HfWSi (#62), neutral Si vacancy, 24-atom supercell, referenced to the pure elements
functional: r2SCAN
formation energy E_f: 3.90 eV

Y2Pt6Al, (001) film, ~12 Å thick, indexed on the ordered crystal's axes, outermost Pt replaced by Cu
functional: r2SCAN
workfunction: 4.16 eV